Compound, Functional, Shortest nearest-neighbour distance across the interface [angstrom], Interface dipole barrier [eV]
tetragonal yttrium disilicide (001)/rhombohedral Ba2NF (10-14) junction, r²SCAN+rVV10, 1.76, 3.36